DFT results

- Cr$_{4}$Al (C2/m, #12): rev-vdW-DF2 density of electronic states g(E) within roughly 0.4 eV on either side of the Fermi level 0.688 states/eV per atom
- Mg2Cd3Te5 (R-3m): optB88-vdW density of electronic states g(E) within roughly 0.2 eV on either side of the Fermi level 0.347 states/eV per atom